Calculated properties

At the RPBE level, an ordered alloy with Li on 1 of 16 W sites in W (tungsten) (Im-3m) (neutral W15Li cell of symmetry Pm-3m, in tension along [100], other stresses relaxed) shows a tensile Cauchy stress σ at a strain of 15% of 24.1 GPa, a tensile Cauchy stress σ at a strain of 16.2% of 23.8 GPa and a tensile Cauchy stress σ at a strain of 17.5% of 23.0 GPa.
At the r2SCAN+rVV10 level, tetragonal (P4mm) PbTiO3(001) sandwiched between short-circuited Au(001) electrodes (17 cation planes thick, ending in PbO, fcc Au strained to fit the film, abrupt single-domain model, at the interface that the polarization points away from) (remark: not checked against measurements; the electrode is strained by up to 5.7%) shows a d(outermost film cations–first electrode plane) of 2.69 Å, a buckling of the first electrode layer of 0.32 Å, a total Bader charge in the interface-side half of the electrode slab of 0.94 e/nm², a mean Bader charge q_Bader of the film's outermost O of -1.15 e and a greatest out-of-plane protrusion of the film's O atoms past its interfacial cation layer of 0.35 Å.
At the r2SCAN level, diffusion of the N self-interstitial along the Σ7 (21-30) twin boundary in WC-type TaN (remark: not checked against measurements) shows a point-defect segregation energy from bulk TaN (negative if exothermic) of -5.70 eV.
According to rev-vdW-DF2, HCO on CO-precovered Ir(111) (3.9 CO/nm²) (1.03 nm² cell) has a shortest C-Ir distance (adsorbate C, surface Ir) of 1.96 Å, a shortest O-Ir distance (adsorbate O, surface Ir) of 2.17 Å, an intramolecular C–H bond length of the adsorbed species of 1.11 Å and an intramolecular C–O bond length of the adsorbed species of 1.26 Å.
At the r2SCAN+rVV10 on rescaled r2SCAN geometries level, the B interstitial in HfC (hafnium carbide) (Fm-3m) (most stable site, B next to 3 C and 1 Hf, B taken from α-rhombohedral B) (remark: not checked against measurements) shows a heat of solution without zero-point correction of 2.97 eV.
According to r2SCAN+rVV10, CF adsorbed on α-cristobalite SiO2(101) with 2.4 OSiMe3 and 2.4 OH per nm² (coverage 0.61 per nm², intact) (remark: distant slab atoms move, so it may depend on the cell's size; one of several forms of this termination; at best metastable, as a reacted form is lower in r2SCAN+rVV10) has a net Bader charge of the adsorbate of 0.00 e, a VL shift upon adsorption of -0.06 eV and an adsorbate spin magnetic moment from Hirshfeld partitioning (absolute value) of 0.91 μ_B.
At the transition-state theory on RPBE with r2SCAN+rVV10's prefactor level, a single Ni atom adsorbed on Cu(110) at a biaxial strain of −1.5% (remark: not checked against measurements) shows a hopping rate per path in the second easiest direction at 25 °C of 1.2e-12 s⁻¹, a hopping rate per path in the second easiest direction at 100 °C of 1.1e-07 s⁻¹, a hopping rate per path in the second easiest direction at 250 °C of 0.048 s⁻¹ and a hopping rate per path in the second easiest direction at 400 °C of 64 s⁻¹.
At the r2SCAN level, a Cu dopant on a Mg site in MgO (magnesium oxide) (Fm-3m) (net spin 2 μB at charge +1 and 1 μB at charge 0) (remark: from an extrapolated curve; such barriers missed their lab check, and real ones can be far lower) shows a classical activation energy for electron capture at charge +1, from the CC diagram of 2.46 eV and a height of the crossing point above the initial-state minimum in the configuration coordinate diagram, hole capture at q = 0 of 0.01 eV.
According to r2SCAN, a C vacancy near the interface of SiO2 on 4H-SiC(1-100) (2.1 Å into the 4H-SiC from interface 2, at a site bonded to 4 Si, Fermi level at the VBM of 4H-SiC, against graphite) (remark: one site in one model; not checked against measurements) has a defect formation energy in charge state 0 of 4.73 eV, a defect formation energy in charge state -1 of 6.92 eV and a defect formation energy in charge state -2 of 9.45 eV.
According to r2SCAN, an O atom (bonded to 3 Ga; 2.74 Å from the defect) at an O vacancy holding one H (charge -1; as H on metal; the missing O was bonded to 2 Ga and 1 Zn; nearest metals Zn at 1.6 Å, Ga at 1.7 Å, Ga at 1.9 Å, Ga at 3.2 Å and Ga at 3.2 Å) in amorphous In-Ga-Zn oxide (In:Ga:Zn = 1:4:1) (remark: such values missed their lab check; a learned potential made the glass; metals trap two of the electrons, and in HSE06 such forms are almost never as stable as charge +1) has a NQCC C_Q for ¹⁷O of 6.11 MHz and an EFG tensor asymmetry of 0.39.
According to LAK on r2SCAN geometries, a Zn atom (bonded to 4 O; 3.66 Å from the defect) at an O vacancy (charge +2; the missing O was bonded to 2 In and 2 Zn; nearest metals In at 2.4 Å, In at 2.5 Å, Zn at 2.6 Å, Zn at 2.6 Å and Zn at 3.4 Å) in amorphous indium zinc oxide with an atomic In:Zn ratio of 1:5 (remark: such values missed their lab check; a learned potential made the glass) has a ⁶⁷Zn NMR quadrupolar coupling parameter C_Q of 14.9 MHz.
At the r2SCAN+rVV10 level, a shorted FeCAP made of (001)-oriented Pca21 Hf0.5Zr0.5O2 and (111)-oriented, tantalum-terminated TaN electrodes (8 cation planes thick, ordered alloy, rock-salt TaN strained to fit the film, abrupt single-domain model, polarization counted from cubic fluorite, with 1/2 O removed for each outermost cation at its top interface, polarized away from the top interface) (remark: not checked against measurements; an electrode reconstructed; an electrode reconstructed in the reference capacitor; includes any change in the interface's reconstruction) shows an uncorrected energy cost of removing oxygen from the stoichiometric interface, with O2 at 0 K as reference of 5.27 eV per O removed.
According to rev-vdW-DF2, Al(C2H5)Cp adsorbed on Al/Cu-terminated θ-CuAl2(101) has a net Bader charge of the adsorbate of 0.29 e, an adsorbate-induced work function change, one adsorbate per 1.41 nm² of -0.57 eV and a maximum harmonic vibrational wavenumber of the adsorbate of 3132 cm-1.
At the r2SCAN+rVV10 level, the reaction S(g) → S(surface) on initially clean Ag(111) after adsorption of 4.6 S atoms per nm² (0.86 nm² cell) (remark: this method missed its lab check; a rebuilt layer, which a real surface needn't reach) shows a mean energy of reaction for building up this coverage from zero of -3.82 eV.
According to HSE06, a Hf atom (bonded to 6 O at 2.06 to 2.23 Å; 1.9 Å from the defect's centre; 1.5 Å into the monoclinic HfO2 from the interface) at an O vacancy (charge +1; spin moment 1 μB; 0.7 Å into the monoclinic HfO2 from the interface) in a stack of m-phase HfO2(001) on an amorphous SiO2 layer (remark: one small model of the interface) has a ground-state IAO charge of Hf of 1.42 e.
According to rev-vdW-DF2 with spin-orbit coupling, α-In2Se3-structured bilayer In2S3 with cation coordination 6-4-4-6 and site sequence AcBbA BcCaB from bottom to top (at -2% biaxial strain, sites lettered from the bottom, anions in capitals) (remark: not checked against measurements; a layer's own planes slip at some shifts, so it may keep its form only by symmetry) has an E_VBM(Γ) − E_vac (top side) of -7.066 eV, a share of the VBM partial charge density in layer 1 from the bottom of 8 %, a share of the VBM partial charge density in layer 2 from the bottom of 92 %, an E_C(Γ) − E_vac,top of -6.155 eV, a CBM weight on layer 1 from the bottom of 49 % and a CBM weight on layer 2 from the bottom of 51 %.
At the DD-PBE0 on HSE06 geometries level, an Y dopant on an Al site neighboring a La dopant on an Al site in α-alumina (charge +2, spin 1, about C1 symmetry) shows a total spin population on the Al atoms of -0.03 electrons, a total spin population on the La atoms of 0.04 electrons, a total spin population on the O atoms of 2.00 electrons and a total spin population on the Y atoms of -0.01 electrons.
At the HSE06 on r2SCAN geometries level, InGaZnO4 in the R3m structure with 6.25% Br occupancy of the O positions (dopant density 3.1×10²¹ cm⁻³) (crystal with Ga and Zn in separate layers, periodic array of neutral dopants, site beside 1 Ga and 3 Zn, at the undoped r2SCAN lattice, site symmetry 3m, no spin-orbit coupling) (remark: this method missed its lab check; the structure may be peculiar to so small a cell) shows a shift of the absorption onset to higher energy on filling the rigid bands of the undoped host with as many electrons of 2.012 eV, an optical effective mass for the same electron doping modeled by a rigid Fermi-level shift in the undoped host of 0.637 m₀ and a rigid-band unscreened plasma energy of the pristine host at equal electron density of 2.58 eV.
According to HSE06, a Mg dopant on a Ti site in rutile titanium dioxide has an off-center displacement of Mg (charge state 0) of 0.17 Å.
At the DD-PBE0 on HSE06 geometries level, a substitutional W atom in diamond-cubic germanium (Fd-3m) (at the measured lattice, charge 0, spin 1, about Td symmetry, nucleus: Ge with 3 Ge at 2.45 Å and 1 W at 2.48 Å, 2.48 Å from the atom with the most spin, mean of 4 alike) (remark: the isotropic part lacks core polarization) shows an isotropic hyperfine coupling A_iso of the ⁷³Ge nucleus of 12.8 MHz and an anisotropic ⁷³Ge hyperfine coupling constant b (A∥ = a + 2b) of 0.50 MHz.
According to a mean-field microkinetic model on rev-vdW-DF2 (worse than guessing on published processes), thermal ALD of NiAl on Al-terminated NiAl(100) from Ni(dmap)2, then AlCl3, then H2 (doses: 10 Pa for 2 s then 100 Pa for 10 s then 100 Pa for 10 s, with 5 s purges, dmap: 1-dimethylamino-2-propoxide) (remark: this model missed its lab check; growth from the precursor alone may be false; the precursor already loosens a ligand as it lands; the model has no sink for the precursor's carbon, so any that stays limits growth; saturation is unsure, as dense layers rebuild the surface; by-products leave only because the model's crowding weakens their binding; unlimited, CVD-like growth from an endless supply of gas, off the film's composition, with solid C favoured; not yet steady) has a net Al atom uptake per ALD cycle at 100 °C of 0.00 atoms/nm² and a net Ni atom uptake per ALD cycle at 100 °C of 52 atoms/nm².
According to PBEsol on HSE06 geometries, Sn on Hf's site next to W on Hf's site in monoclinic HfO2 (P21/c) (charge -1, spin 1/2, about C1 symmetry, nucleus: W with 7 O at 2.03 to 2.18 Å, part of the defect and with the most spin) (remark: transition-metal guests' couplings missed their lab check; this charge is never the stable one; may be spin-contaminated; much of the isotropic part may be the PAW potential's error; the PAW potential made test molecules' isotropic parts too large; the orbital term is left out, and may be large; the isotropic part lacks core polarization) has a tungsten-183 isotropic HFCC of -173 MHz.
According to RPBE//r2SCAN+rVV10, the reaction SbH3(g) → SbH2* + H* (dissociative adsorption) at the two atoms of one dimer (bare As and bare As) on clean GaAs(001)-c(4×4)β (the dimer is the middle one of its block, 1.28 nm² cell) (remark: not checked against measurements; other bonds change too) has an overall reaction energy, from the separated reactants to the product of 1.10 eV.
At the RPBE on r2SCAN geometries level, a Sc dopant on a Nb site in Nb2N (diniobium nitride) (P-31m) (remark: not checked against measurements) shows a solution energy of Sc relative to bulk Sc and bulk Nb of -0.59 eV.